Task: estimate the DFT-r2SCAN result for an O atom (bonded to 2 In, 1 Ga and 1 Zn; 2.97 Å from the defect) at an O vacancy holding one H (charge -1; as H on metal; the missing O was bonded to 3 In; nearest metals In at 1.9 Å, In at 2.0 Å, In at 2.2 Å, Zn at 3.0 Å and In at 3.1 Å) in InGaZnO₄ (amorphous) (remark: such values missed their lab check; a learned potential made the glass; it may ionize in a larger cell; metals trap two of the electrons, and in HSE06 such forms are almost never as stable as charge +1).
Answer: ¹⁷O NMR quadrupolar coupling parameter C_Q 2.86 MHz and asymmetry parameter η of the electric field gradient tensor 0.54

Task: estimate the DFT-r2SCAN result for an O atom (bonded to 1 In, 1 Ga and 1 Zn; 3.63 Å from the defect) at an O vacancy (charge +2; the missing O was bonded to 1 In, 1 Ga and 1 Zn; nearest metals Ga at 2.1 Å, Zn at 2.1 Å, In at 2.3 Å, In at 3.7 Å and In at 3.8 Å) in a-InGaZnO (In:Ga:Zn = 2:1:1) (remark: such values missed their lab check; a learned potential made the glass).
Answer: ¹⁷O NMR quadrupolar coupling parameter C_Q 4.06 MHz and asymmetry parameter η of the electric field gradient tensor 0.45

Q: What does LAK on r2SCAN geometries give for an O atom (bonded to 4 Zn; 2.77 Å from the defect) at interstitial H (charge +1; as a hydroxyl; nearest metals Ga at 2.3 Å, Zn at 2.3 Å, Ga at 2.4 Å, Ga at 2.6 Å and Zn at 2.8 Å) in amorphous gallium zinc oxide with an atomic Ga:Zn ratio of 1:1 (remark: such values missed their lab check; a learned potential made the glass)?
A: The ¹⁷O NMR quadrupolar coupling parameter C_Q is -2.75 MHz.

Q: What does DFT-r2SCAN give for an O atom (bonded to 2 Ga and 1 Zn; 2.92 Å from the defect) at interstitial H (charge +1; as a hydroxyl; nearest metals In at 2.6 Å, Ga at 2.6 Å, In at 2.7 Å, Ga at 2.7 Å and Ga at 3.0 Å) in a-InGaZnO (In:Ga:Zn = 2:2:1) (remark: such values missed their lab check; a learned potential made the glass)?
A: The ¹⁷O NMR quadrupolar coupling parameter C_Q is 5.99 MHz and the asymmetry parameter η of the electric field gradient tensor is 0.42.

Q: What does DFT-r2SCAN give for an O atom (bonded to 4 In; 3.09 Å from the defect) at interstitial H (charge +1; as a hydroxyl; nearest metals Zn at 2.2 Å, Ga at 2.5 Å, In at 2.7 Å, In at 2.7 Å and In at 2.7 Å) in a-InGaZnO (In:Ga:Zn = 5:1:3) (remark: such values missed their lab check; a learned potential made the glass; the structure isn't a minimum in HSE06; the sign means little, as η is near 1)?
A: The ¹⁷O NMR quadrupolar coupling parameter C_Q is 2.38 MHz and the asymmetry parameter η of the electric field gradient tensor is 0.91.

Task: estimate the r2SCAN with semicore states result for an O atom (bonded to 3 Ga at 1.88 to 1.92 Å) in amorphous gallium zinc oxide with an atomic Ga:Zn ratio of 5:1 (quenched structure 2, no defects) (remark: such values missed their lab check; a learned potential made the glass).
Answer: ¹⁷O NMR quadrupolar coupling parameter C_Q 5.16 MHz

Q: What does HSE06 on r2SCAN geometries give for an O atom (bonded to 3 Ga; 2.66 Å from the defect) at an O vacancy (charge 0; the missing O was bonded to 3 Ga; nearest metals Ga at 1.3 Å, Ga at 1.7 Å, Ga at 2.4 Å, Ga at 3.3 Å and Ga at 3.7 Å) in amorphous Ga2O3 (remark: such values missed their lab check; a learned potential made the glass)?
A: The ¹⁷O NMR quadrupolar coupling parameter C_Q is 5.40 MHz.

Task: estimate the LAK on r2SCAN geometries result for an O atom (bonded to 1 In and 3 Zn at 1.96 to 2.15 Å) in a-InGaZnO (In:Ga:Zn = 5:1:6) (quenched structure 4, no defects) (remark: such values missed their lab check; a learned potential made the glass).
Answer: ¹⁷O NMR quadrupolar coupling parameter C_Q -2.34 MHz